Calculated properties

the aqueous cleavage of the Si-N bond of Si(OH)3-NHSiH3 (a cluster model of silicon nitride) by F⁻, 6 further explicit waters, etchant at 1 mol/L, associative path / PBE0-D3(BJ)/SMD//B3LYP-D4 (remark: this method missed its lab check; in ωB97M-V/SMD it lies below a neighboring minimum, so is no barrier from that side) / free energy of the H-transfer transition state TS3 relative to the isolated reactants at 25 °C: 36.6 kJ mol⁻¹ / ΔG(isolated reactants → Si–N cleavage TS4) at 25 °C: 29.6 kJ mol⁻¹
the aqueous cleavage of the Si-N bond of SiF3-N(CH3)SiH3 (a cluster model of SiCN) by water, 3 further explicit waters, in pure water, associative path / LC-ωPBE-D3(BJ)/SMD//B3LYP-D4 (remark: this method missed its lab check; no saddle was found, so a constrained structure stands in for it) / ΔG(separated reactants → Si-N cleavage TS3) at 25 °C: -11.2 kJ mol⁻¹
the aqueous cleavage of the Ta-O bond of TaO(OH)2-OTaO(OH)2 (a cluster model of Ta2O5) by acetic acid, 3 further explicit waters, etchant at 1 mol/L, a path on which the metal first binds the new group / r2SCAN-D4/SMD//B3LYP-D4 (remark: this method missed its lab check; in ωB97M-V/SMD it lies below a neighboring minimum, so is no barrier from that side; includes the metal's uptake of water; the metal may hold too few waters; forms with a further bridge, which can be much lower, were left out) / free energy of the H-transfer transition state TS3 relative to the isolated reactants at 25 °C: -71.7 kJ mol⁻¹
hydrolytic cleavage of the silicon–oxygen bond of the SiO₂ model compound SiF₃-OSiH₃ by H₃O⁺ in aqueous acid, 2 additional explicit water molecules, 1 M etchant, associative mechanism / DLPNO-CCSD(T)/CBS//B3LYP-D4 plus ωB97M-V/SMD solvation (remark: this method missed its lab check; in ωB97M-V/SMD it lies below a neighboring minimum, so is no barrier from that side; probably too high, as the hydronium must stay beside the bond) / ΔG(separated reactants → Si-O cleavage TS3) at 25 °C: 68.1 kJ mol⁻¹
cleavage of the Si–O bond by HF in water for the SiF₃-OSiH₃ cluster model of SiO₂, 6 additional explicit water molecules, 1 M etchant, associative mechanism / ωB97M-V/SMD//B3LYP-D4 (remark: this method missed its lab check; in ωB97M-V/SMD it lies below a neighboring minimum, so is no barrier from that side) / free energy of the H-transfer transition state TS3 relative to the isolated reactants at 25 °C: -11.5 kJ mol⁻¹
reaction Si(OH)₂F-OH + H2O (Si–O cleavage, aq), model with 3 extra explicit waters, reacting associatively in pure water / PBE0-D3(BJ)/SMD//B3LYP-D4 (remark: this method missed its lab check; in ωB97M-V/SMD it lies below a neighboring minimum, so is no barrier from that side) / free energy of the H-transfer transition state TS3 relative to the isolated reactants at 25 °C: 37.6 kJ mol⁻¹
the aqueous cleavage of the Mo-N bond of MoO2(OH)-NHMoO2OH (a cluster model of the oxidised surface of a nitride of Mo) by H3PO4, 3 further explicit waters, etchant at 1 mol/L, a path on which the metal first binds the new group / LC-ωPBE-D3(BJ)/SMD//B3LYP-D4 (remark: this method missed its lab check; no saddle was found, so a constrained structure stands in for it; includes the metal's uptake of water; the metal may hold too few waters; forms with a further bridge, which can be much lower, were left out) / ΔG(separated reactants → Mo-N cleavage TS3) at 25 °C: -28.6 kJ mol⁻¹
silicon–carbon bond cleavage by HF under aqueous conditions for SiC or SiCO modeled as the cluster Si(OH)₃-CH₂SiH₃, 1 M etchant, +6 explicit H2O, dissociative route / LC-ωPBE-D3(BJ)/SMD//B3LYP-D4 (remark: this method missed its lab check; no saddle was found, so a constrained structure stands in for it) / ΔG‡(TS3) relative to separated reactants (Si–F formation + 2 H transfers, 25 °C): 156.9 kJ mol⁻¹
the aqueous cleavage of the Hf-O bond of Hf(OH)3-OHf(OH)3 (a cluster model of HfO2) by HF2⁻, 2 further explicit waters, etchant at 1 mol/L, a path on which the metal first binds the new group / LC-ωPBE-D3(BJ)/SMD//B3LYP-D4 (remark: this method missed its lab check; includes the metal's uptake of water; the metal may hold too few waters; forms with a further bridge, which can be much lower, were left out) / Gibbs energy ΔG of transition state 3 (hafnium–fluorine bond formation) at 25 °C with respect to the reactants at infinite separation: -98.5 kJ mol⁻¹